PbSe2 in I4/mcm by r2SCAN+rVV10 => net magnetic moment 0.00 μB/atom
A15 SbTa3 by r²SCAN => net magnetic moment 0.00 μB/atom
trigonal CrF6KSr in P31c by r2SCAN+U (remark: the magnetic order is undecided) => net magnetic moment 0.33 μB/atom
tetragonal CoF6Fe2 in P42/mnm by r2SCAN+U => net magnetic moment 0.00 μB/atom